DFT results

## SnCaO3 (Cmcm), (011) surface, top layer O, then O and O, from the bulk band edges
r2SCAN results
electron affinity: 4.31 eV

## FeSeS (Pmn21), (101) surface, ending in Se over Fe, from the bulk band edges
r2SCAN results
electron affinity: 4.01 eV

## CdPb2O2Cl2 (C2/m), (20-3) surface, top layer Cl, then O, from the bulk band edges
r2SCAN+rVV10 results
electron affinity: 3.67 eV

## TiZrCa2N4 (P2/m), (10-1) surface, top layer N, then CaTi, from the bulk band edges
HSE06 results
electron affinity: 2.86 eV

## MnSr2TeO6 (I4/m), (101) surface, top layer half a plane of Mn, then O, from the bulk band edges
r2SCAN+U results
electron affinity: 1.74 eV

## chalcopyrite AgAlSe2 (I-42d), (110) surface, ending in Se over AgAl, from the bulk band edges
r2SCAN results
electron affinity: 4.19 eV

## RuRhSr2O6 (R-3), (10-14) surface, top layer 2 O, then Sr2RhRuO2, from the bulk band edges
HSE06 results
electron affinity: 4.84 eV

## AlPO4·2H2O (P21/c), (001) surface, ending in half a plane of H over O, from the bulk band edges
HSE06 results
electron affinity: 1.43 eV

## ReSr2LiN4 (P21/m), (10-1) surface, top layer Li, then Sr, from the bulk band edges
HSE06 results
electron affinity: 0.64 eV

## VTa2F12 (P-1), (010) surface, top layer half a plane of F, then Ta, half a plane of F and V, from the bulk band edges
r2SCAN+U+rVV10 results
electron affinity: 4.09 eV

## InYO3 (Pnma), (001) surface, top layer O, then 2 O and Y, from the bulk band edges
HSE06 results
electron affinity: 2.07 eV

## Ta2Sm2O7Cl2 (C2/m), (001) surface, top layer O, then SmO2, from the bulk band edges
r2SCAN results
remark: 4f levels left out
electron affinity: 3.32 eV

## Fe2GeO5 (P-1), (001) surface, top layer 2 O, then Fe and O, from the bulk band edges
r2SCAN+U results
electron affinity: 5.16 eV

## SnGa4Sb2Se (I-42m), (101) surface, top layer half a plane of Sn, then Ga, from the bulk band edges
HSE06 results
electron affinity: 3.97 eV

## Ca2CuF8 (C2/m), (20-1) surface, ending in F over F and Ca, from the bulk band edges
HSE06 results
remark: The electron affinity lies outside the usual range, so it may be wrong
electron affinity: 8.88 eV

## Y2Si2O7 (Pnma), (210) surface, top layer O, then O and O, from the bulk band edges
HSE06 results
electron affinity: 1.84 eV

## InMgCuTe3 (Cm), (010) surface, top layer InMgCuTe3, then InMgCuTe3, from the bulk band edges
r2SCAN+rVV10 results
electron affinity: 4.04 eV

## LaAsTe (Pnma), (102) surface, top layer half a plane of As, then Te, from the bulk band edges
HSE06 results
electron affinity: 4.32 eV

## BaRuO4 (P21/c), (001) surface, ending in half a plane of O over Ba, from the bulk band edges
r2SCAN results
electron affinity: 4.29 eV

## ScY2N3 (Immm), (010) surface, top layer ScY2N3, then ScY2N3, from the bulk band edges
r2SCAN results
electron affinity: 2.92 eV

## ordered Ba0.25Sr0.75S (P4/mmm), (111) surface, top layer SrS, then SrS and SrS, from the bulk band edges
HSE06 results
electron affinity: 1.89 eV

## Fe4BaO7 (P63/m), (0001) surface, top layer BaO, then Fe, from the bulk band edges
r2SCAN+U results
electron affinity: 1.33 eV

## CdLi2SiO4 (Pmn21), (110) surface, top layer Cd, then O, from the bulk band edges
r2SCAN results
electron affinity: 2.36 eV

## V5Cs2O13 (I4mm), (101) surface, top layer half a plane of O, then O, from the bulk band edges
r2SCAN+U results
electron affinity: 4.16 eV